Computed values

We ran transition-state theory on rev-vdW-DF2//r2SCAN+rVV10 on the reaction MoCl5 → MoCl4* + Cl* at a full inhibitor layer of butylphosphonic acid (bound by BuPO3H2 → PC4H10O3* + ½ H2; 5.2 per nm²) on bare cubic TaN(100), distorted (1.54 nm² cell, gas at 10 Pa) (remark: not checked against measurements; a structure isn't fully relaxed; each molecule is taken to wait as the bound ion; from a constrained structure, not a true saddle; its electronic state is in doubt; the adsorbed precursor is ionized, so this holds only at about one per cell; the final products' energy is unknown; the ideal slab's distortion is peculiar to this cell; with estimated vibrations) and found that its log₁₀ of the net reaction rate per surface site (s⁻¹) at 250 °C, side reactions ignored is -46.4, its log₁₀ of the net reaction rate per surface site (s⁻¹) at 400 °C, side reactions ignored is -35.7 and its log₁₀ of the net reaction rate per surface site (s⁻¹) at 550 °C, side reactions ignored is -29.6.

We ran transition-state theory on ωB97M-V//r2SCAN+rVV10 on the reaction O-[C3H9Si]* + Al(iBu)3 → O-Al(iBu)2* + [C3H9Si]iBu (Al(iBu)3 = triisobutylaluminium) at a full inhibitor layer of (dimethylamino)trimethylsilane (bound by SiMe3(NMe2) + H* → SiC3H9* + C2H7N; 2.8 per nm²) on a-SiO2 (4.1 OH/nm²) (1.45 nm² supercell, gas pressure 10 Pa) (remark: not checked against measurements; from a constrained structure, not a true saddle; one patch of a glass that a learned potential made; the slab has a lower form; with estimated vibrations) and found that its log₁₀ of the net reaction rate per surface site (s⁻¹) at 150 °C, side reactions ignored is -19.6, its log₁₀ of the net reaction rate per surface site (s⁻¹) at 250 °C, side reactions ignored is -16.6 and its log₁₀ of the net reaction rate per surface site (s⁻¹) at 350 °C, side reactions ignored is -14.5.

When the reaction [C6H6N]* + MoCl5 → Cl* + [C6H6N]MoCl4 at a full inhibitor layer of aniline (bound by aniline → C6H6N* + H*; 3.6 per nm²) on adsorbate-free (111) surface of CoSi2 whose outermost trilayer is Si-Co-Si (1.10 nm² supercell, gas pressure 10 Pa) is calculated with transition-state theory on optB88-vdW//r2SCAN+rVV10 (remark: not checked against measurements; an unconfirmed saddle; the adsorbed precursor is ionized, so this holds only at about one per cell; with estimated vibrations), the log₁₀ of the net reaction rate per surface site (s⁻¹) at 250 °C, side reactions ignored is -8.3, the log₁₀ of the net reaction rate per surface site (s⁻¹) at 400 °C, side reactions ignored is -6.8 and the log₁₀ of the net reaction rate per surface site (s⁻¹) at 550 °C, side reactions ignored is -5.9.

When the reaction Ru(tmm)(CO)3 → Ru(tmm)(CO)2* + CO* (Ru(tmm)(CO)3 = tricarbonyl(trimethylenemethane)ruthenium) on clean Cu(111) (0.88 nm² supercell, gas pressure 10 Pa) is calculated with transition-state theory on optB88-vdW//r2SCAN+rVV10 (remark: r2SCAN+rVV10 missed its lab check on sticking probabilities; a lower, reacted state exists; an approximate top, which may be no true saddle; the product can fall back, so it assumes a further step that takes 1 s), the log₁₀ of the net reaction rate per surface site (s⁻¹) at 150 °C, side reactions ignored is -0.8, the log₁₀ of the net reaction rate per surface site (s⁻¹) at 250 °C, side reactions ignored is -2.6, the log₁₀ of the net reaction rate per surface site (s⁻¹) at 350 °C, side reactions ignored is -4.3 and the log₁₀ of the net reaction rate per surface site (s⁻¹) at 450 °C, side reactions ignored is -5.5.

When the reaction MoCl5 → MoCl4* + Cl* at a full inhibitor layer of benzoic acid (bound by PhCOOH → C7H5O2* + ½ H2; 2.0 per nm²) on clean W(110) (1.48 nm² supercell, gas pressure 10 Pa) is calculated with transition-state theory on rev-vdW-DF2//r2SCAN+rVV10 (remark: not checked against measurements; the inhibitors move aside, over an unknown barrier; the product can fall back, so it assumes a further step that takes 1 s; with estimated vibrations), the log₁₀ of the net reaction rate per surface site (s⁻¹) at 250 °C, side reactions ignored is -2.9, the log₁₀ of the net reaction rate per surface site (s⁻¹) at 400 °C, side reactions ignored is -5.3 and the log₁₀ of the net reaction rate per surface site (s⁻¹) at 550 °C, side reactions ignored is -6.9.

We ran transition-state theory on r2SCAN+rVV10 on the reaction [C2H3O2]* + MoO2Cl2 → Cl* + [C2H3O2]MoO2Cl* at a full inhibitor layer of acetic acid (bound by AcOH + OH* → C2H3O2* + H2O; 4.1 per nm²), less one molecule per cell, on OH-terminated a-MoO3 (4.1 OH/nm²) as a model for molybdenum native oxide (1.46 nm² supercell, gas pressure 10 Pa) (remark: not checked against measurements; a structure isn't fully relaxed; from a constrained structure, not a true saddle; one patch of a glass that a learned potential made; the product can fall back, so it assumes a further step that takes 1 s; the reference layer relaxed to a lower form; with estimated vibrations) and found that its log₁₀ of the net reaction rate per surface site (s⁻¹) at 250 °C, side reactions ignored is -7.4, its log₁₀ of the net reaction rate per surface site (s⁻¹) at 400 °C, side reactions ignored is -8.9 and its log₁₀ of the net reaction rate per surface site (s⁻¹) at 550 °C, side reactions ignored is -9.9.

When the reaction Mo(CO)2(NO)* + H2 → Mo(CO)(NO)(H2)* + CO on amorphous WO3 with 4.1 OH per nm² (a model of tungsten's native oxide), carrying the product of O-H* + Mo(MeCp)(CO)2(NO) → O-Mo(CO)2(NO)* + MeCpH (1.46 nm² supercell, gas pressure 10 Pa) is calculated with transition-state theory on rev-vdW-DF2//r2SCAN+rVV10 (remark: not checked against measurements; an approximate top, which may be no true saddle; includes a rearrangement of the surface; one patch of a glass that a learned potential made; the precursor's own reaction is doubtful), the log₁₀ of the net reaction rate per surface site (s⁻¹) at 150 °C, side reactions ignored is -10.1, the log₁₀ of the net reaction rate per surface site (s⁻¹) at 250 °C, side reactions ignored is -7.2, the log₁₀ of the net reaction rate per surface site (s⁻¹) at 350 °C, side reactions ignored is -5.3 and the log₁₀ of the net reaction rate per surface site (s⁻¹) at 450 °C, side reactions ignored is -4.0.

When the reaction Ru(tmm)(CO)3 → C7H5O3Ru* + H* (by C-H scission; Ru(tmm)(CO)3 = tricarbonyl(trimethylenemethane)ruthenium) at a full inhibitor layer of octylphosphonic acid (bound by OctPO3H2 → PC8H18O3* + ½ H2; 5.7 per nm²) on clean Ru(0001) (1.57 nm² supercell, gas pressure 10 Pa) is calculated with transition-state theory on r2SCAN+rVV10 (remark: not checked against measurements; an inhibitor lifts off the surface, over an unknown barrier; from a constrained structure, not a true saddle; includes a rearrangement of the surface; the final products' energy is unknown; the inhibitors move aside, over an unknown barrier; with estimated vibrations), the log₁₀ of the net reaction rate per surface site (s⁻¹) at 150 °C, side reactions ignored is -97.5, the log₁₀ of the net reaction rate per surface site (s⁻¹) at 250 °C, side reactions ignored is -79.1 and the log₁₀ of the net reaction rate per surface site (s⁻¹) at 350 °C, side reactions ignored is -66.6.